Q: What does DFT-LDA give for Bi2La [P4/nmm]?
A: The DOS near EF (about ±0.2 eV) is 0.823 states/eV per atom.

Q: What does BEEF-vdW give for CaSn4Se5 [R-3m]?
A: The average volume per atom is 28.7 Å³/atom.

Task: estimate the r²SCAN-L result for Ta2GaC [R-3m].
Answer: calculated electronic band gap 0.00 eV

Task: estimate the HSE06 hybrid DFT result for Mg4Sn3 [Immm] (at p = 1.5 GPa).
Answer: calculated electronic band gap 0.00 eV

Task: estimate the DFT (PBEsol) result for AlAs2Ga2P [Imm2].
Answer: average volume per atom 21.9 Å³/atom

Q: What does HSE06+D3(BJ) give for C8H6N2O2Se4 [P-1]?
A: The calculated Eg^dir is 1.391 eV and the hole effective mass (harmonic mean over directions) is 0.530 mₑ.

Q: What does RS-DDH give for Cl7Nb3Te [P3m1]?
A: The calculated electronic band gap is 1.76 eV.

Task: estimate the r2SCAN meta-GGA result for Ag2CdGeS3Te [P1].
Answer: calculated electronic band gap 0.40 eV

Task: estimate the r2SCAN meta-GGA result for B1 rubidium fluoride (+2% uniaxial strain parallel to [001]).
Answer: effective mass of electrons 0.47 mₑ

Q: What does DFT (PBEsol) give for PuTl3 [Pm-3m] ((111) biaxial strain, ε = +4.5%)?
A: The average volume per atom is 27.3 Å³/atom.

Task: estimate the r2SCAN meta-GGA result for Ag2CdGeSSe3 [Aem2].
Answer: effective mass of electrons 0.08 mₑ

Q: What does HSE06 hybrid DFT give for CoCu3Mo4Nb4Ti4 [P-43m]?
A: The calculated electronic band gap is 0.00 eV.

Q: What does r2SCAN meta-GGA give for Co2Sn3Pb [Fmm2] (on the lattice of Rh2Sn3Pb)?
A: The elastic-constant Debye temperature TD is 224.4 K.

Task: estimate the v2-sregTM result for Bi2HfO6Pb [R3].
Answer: effective mass of electrons 0.90 mₑ

Task: estimate the HSE06 hybrid DFT result for Cl5K3Mn [I4/mcm].
Answer: calculated electronic band gap 5.30 eV

Q: What does DFT (PBEsol) give for Ga2InSe4 [P-42m]?
A: The DOS near EF (about ±0.2 eV) is 0.356 states/eV per atom.

Q: What does DFT-LDA give for CdF6LiRb2 [Fm-3m] ((001) biaxial strain, ε = +1%)?
A: The DOS near EF (about ±0.2 eV) is 0.685 states/eV per atom, the total energy per atom referenced to zero strain is 0.723 meV atom⁻¹ and the average in-plane stress (σxx + σyy)/2 (tensile > 0) is 0.849 GPa.

Task: estimate the DFT (PBEsol) result for In4S4Sn [Pa-3] (at the lattice parameters of In4SnSe4).
Answer: lowest ω_opt(Γ) (< 0 if imaginary) 33.61 cm^-1

Task: estimate the r2SCAN meta-GGA result for SbIn3S4Te2 [Cm].
Answer: effective mass of electrons 0.84 mₑ

Task: estimate the rev-vdW-DF2 result for Ge3Se2SnTe2 [Pm].
Answer: average volume per atom 26.7 Å³/atom

Q: What does rVV10 give for IrSe4Sn [P2/m] (remark: without LO-TO splitting)?
A: The highest phonon wavenumber at q = 0 (without LO–TO splitting) is 203 cm^-1.

Task: estimate the HSE06 hybrid DFT result for Al2BIn2P5 [Cm] ((010) biaxial strain, ε = +2.4%).
Answer: cell parameter a 12.93 Å, cell length b 3.762 Å, c-axis length 9.735 Å, density 3.571 g cm⁻³, mean NN distance 2.278 Å and minimum distance from B to its nearest neighbors 2.017 Å

Task: estimate the WC result for Au4Ba2CuGe3 [P-4m2] (remark: doubtful: it includes the strain energy of another functional's geometry).
Answer: E_form -0.50 eV per atom

Task: estimate the PET-MAD-S 1.6 (machine-learned potential) result for Al3PtTaTi [P-3m1] (P-3m1 chemical order, 62% hetero-pairs).
Answer: E_form -0.73 eV per atom

Q: What does HSEsol give for C2H7N3O2 [P-1] (at p = 4 GPa)?
A: The calculated electronic band gap is 4.90 eV.

Task: estimate the r2SCAN meta-GGA result for Be2S3Zn [Cc].
Answer: strong-absorption edge at α = 10 × 10⁴ cm⁻¹ 5.054 eV, optical reflectivity at a wavelength of 589 nm 16.95 %, refractive index at a wavelength of 589 nm 2.400, extinction coefficient k at 589 nm 0.000, refractive index at a wavelength of 193 nm 3.804 and extinction coefficient k at 193 nm 1.454

Task: estimate the PBEsol+D3 result for In6AlSb7 [R3m].
Answer: average volume per atom 33.7 Å³/atom

Q: What does BLYP give for AlMg3Pt4 [I4/mmm] (remark: doubtful: it includes the strain energy of another functional's geometry)?
A: The E_form is -1.00 eV per atom.

Task: estimate the PET-MAD-S 1.6+D3(BJ) (machine-learned potential) result for As2Ba3S8 [P-3m1].
Answer: elastic modulus C44 15.24 GPa, νH 0.297, polycrystalline P-wave velocity 3.840 km s⁻¹, vt (polycrystal) 2.064 km s⁻¹ and elastic-constant Debye temperature TD 230.3 K

Q: What does DFT (PBEsol) give for HZO [Cmmm] ([100]–[001] shear strain: +0.75%) (remark: doubtful)?
A: The effective mass of electrons is 0.84 mₑ.

Task: estimate the PET-OMAD-S (machine-learned potential) result for CLu3P [Cmcm] (at the lattice parameters of Sc3CP).
Answer: incompressibility 134 GPa

Q: What does PET-MAD-S 1.6 (machine-learned potential) give for Cd2HgS2Se [Imm2]?
A: The Hill-averaged shear modulus GH is 14.24 GPa, the Hill Young's modulus EH is 39.30 GPa, the νH is 0.380, the polycrystalline P-wave velocity is 3.539 km s⁻¹, the vt (polycrystal) is 1.556 km s⁻¹ and the elastic-constant Debye temperature TD is 174.8 K.